| formula | symmetry | system | functional | electron effective mass [m_0] |
|---|---|---|---|---|
| C4H10N2O4 | Pccn | +1% biaxial strain in the (010) plane | HISS | 2.65 |